DFT results

LAK on r2SCAN geometries gives an In atom (bonded to 5 O at 2.08 to 2.21 Å) in amorphous InGaZnO₄ generated with a cooling rate of 3 K/ps (quenched, defect-free, sample ID 7) (remark: such values missed their lab check, which had only other elements; a learned potential made the glass) a ¹¹⁵In quadrupole coupling C_Q (eQV_zz/h) of -138 MHz. PBE0-D3(BJ)/SMD//B3LYP-D4 gives aqueous Ga-O scission with H₂PO₄⁻ as the etching species (Ga(OH)₂(H₂O)-OGa(OH)₂(H₂O) cluster for Ga₂O₃) (3 extra explicit H2O, [etchant] = 1 M, incoming ligand coordinates to the metal first) (remark: this method missed its lab check; the metal has fewer neighbors than in many solids, so may react far more easily than its film; the metal may hold too few waters; ωB97M-V's barriers on metals are below measured ones; forms with a further bridge, which can be much lower, were left out) a largest free energy barrier at 25 °C measured from the reactants or any preceding minimum of 29.6 kJ/mol and a log10 of the reaction rate per bond in 1/s from the Eyring equation at 25 °C with 1 M etchant of 7.6. transition-state theory on rev-vdW-DF2//r2SCAN+rVV10 predicts that the reaction O-H* + Ru(cymene)(chd) → O-Ru(chd)(cymene·H)* (Ru(cymene)(chd) = (1,3-cyclohexadiene)(p-cymene)ruthenium) at a full inhibitor layer of bis(dimethylamino)dimethylsilane (bound by SiMe2(NMe2)2 + H* → SiC4H12N* + C2H7N; 2.1 per nm²) on non-crystalline SiO₂ with 4.1 surface OH groups per square nanometer (1.45 nm² periodic slab, gas held at 10 Pa) (remark: not checked against measurements; from a constrained structure, not a true saddle; one patch of a glass that a learned potential made; the slab has a lower form; with estimated vibrations) has a base-10 logarithm of the unimolecular rate constant from the adsorbed state in s⁻¹ at 250 °C of -7.6. r²SCAN gives a Zn atom (neighbours O at 1.91, 1.91 and 2.00 Å; nearest metal Zn at 2.80 Å; 4.52 Å from the defect) at an O vacancy (charge +1; the missing O was bonded to 2 Ga and 1 Zn; nearest metals Ga at 1.9 Å, Zn at 1.9 Å, Ga at 2.5 Å, Zn at 3.0 Å and Ga at 3.4 Å) in amorphous Ga-Zn oxide (Ga:Zn = 1:1) (remark: a learned potential made the glass; this form is never the stable one in HSE06) an atomic s spin population ρ_s in the PAW sphere of 0.001 electrons, an atomic p spin population (PAW sphere) of 0.001 electrons and a d contribution to the atomic spin moment inside the PAW sphere of 0.001 electrons. DD-PBE0 on HSE06 geometries predicts that Zn on Si's site in 4H-SiC in P63mc (4H polytype, charge 0, spin 1, on the hexagonal site of Si, about Cs symmetry) (remark: such values missed their lab check; not corrected for spin contamination; values under 150 MHz may be the supercell's) has a spin-spin dipolar zero-field splitting parameter D of 1796 MHz and a magnitude of the zero-field splitting parameter E (spin-spin contribution only) of 16 MHz. r²SCAN predicts that interstitial H (Hᵢ) diffusion in hexagonal Hf in P6₃/mmc (highest-energy TS for 3D migration, H neighbors: 3 Hf) has a minimum H-Hf distance of 1.89 Å, a distance between the H atom and the closest Hf site of the perfect lattice of 1.78 Å and a H hop length of 1.96 Å. DLPNO-CCSD(T)/CBS//B3LYP-D4 plus ωB97M-V/SMD solvation predicts that the aqueous reaction HF + H11N7Si4 (SMILES N[Si]12N[SiH]3N[SiH](N[SiH](N3)N1)N2) → H12FN7Si4 (SMILES N[SiH]1N[SiH]2N[SiH](N1)N[Si](N)(F)N2) (in pure water, 1 M undissociated molecules, continuum solvation only) (remark: checked against only a few measurements; the continuum hydrates HF too weakly) has a ΔG at 25 °C of -133.7 kJ/mol. scalar-relativistic Hartree-Fock gives a pair of neutral Li and Ta atoms in vacuum (energies in the center-of-mass system, collision at zero impact parameter, lowest state found) (remark: not checked against measurements; lacks spin-orbit coupling, which matters here) a classical turning point at 1 eV of 1.971 Å, a classical turning point at 3 eV of 1.693 Å, a classical turning point at 10 eV of 1.317 Å, a classical turning point at 30 eV of 1.022 Å and a classical turning point at 100 eV of 0.748 Å.